Compound, System, Method, Remark, "log₁₀ of the equilibrium fractional surface coverage of the undissociated molecule at 250 °C, reactions excluded"
methylated a-SiO2 (SiOCH model) with 2.8 Si-CH3 and 1.4 OH per nm², "H2 adsorbed on a full inhibitor layer of hexamethyldisilazane (bound by SiMe3(NHSiMe3) + H* → SiC3H9* + SiC3H11N; 0.7 per nm²), 1.45 nm² cell, gas at 10 Pa", transition-state theory on rev-vdW-DF2//r2SCAN+rVV10, r2SCAN+rVV10 missed its lab check on layers' densities and losses; one patch of a glass that a learned potential made; the slab may have a lower form, -7.8